formula, system, method, remark, result
interstitial C at the Σ5 (310)[001] symmetric tilt grain boundary in CsCl-type NiAl, 1.29 solute atoms per nm², PBEsol, not checked against measurements, energy of segregation from the same kind of site in bulk NiAl to the most stable site (negative if bound) -1.96 eV
AlMe3 adsorbed on amorphous InGaZnO4 with 6.9 OH per nm², "coverage 0.86 per nm², reacted: split into AlC2H6 (on O) and CH3 (on Ga), 1 Al-C bond opened", RPBE-D3//r²SCAN+rVV10, "not checked against measurements; one small patch, and a learned potential made the glass; counts from the monomer, though the vapour can be largely dimers; the surface is metastable, as it has a lower form; other products may be lower", "energy of reactive adsorption from the gas phase, negative for exothermic adsorption -2.53 eV"